With DFT (r2SCAN), we obtain for WMoSi$_4$C$_6$ (P3m1) a D(E) averaged from about 0.4 eV below to about 0.4 eV above E$_F$ of 0.291 states/eV per atom.
With DFT (r2SCAN), we obtain for the (010) surface of Ti$_4$TaRu (C2/m) (6.7 Å slab) a surface energy σ of 2.3 J/m2.
With rev-vdW-DF2, we obtain for MoSSe (Pmma) an atomic volume of 19 Å³/atom.
With DFT (PBEsol), we obtain for a neutral Hf-on-Al antisite (Hf$_{Al}$) in Hf$_3$Rh$_2$PdAl$_3$ (P31m) (27-atom supercell) a D(E) averaged from about 0.4 eV below to about 0.4 eV above E$_F$ of 0.552 states/eV per atom.
With DFT (PBEsol), we obtain for the (100) surface of orthorhombic sodium borofluoride (10.2 Å slab) a surface energy σ of 0.1 J/m2.
With optB88-vdW, we obtain for a sheet of PtSSe (R-3m) (4 layers) an electron affinity (EA) of 5.2 eV.
Calculations on a two-dimensional structure of InSiS$_3$ (P$\bar{3}$1m) (1 ML) with HSE12s yield a computed band gap of 3.0 eV.
With DFT (PBEsol), we obtain for a neutral Sn-on-Sb antisite (Sn$_{Sb}$) (site 2 of 3) in Ba$_2$Sn$_2$Sb$_3$ (P$\bar{1}$) (28-atom supercell) an average outward displacement of the defect's nearest neighbors of -0.096 angstrom and a maximum host-atom displacement Δr$_{max}$ of 0.156 angstrom.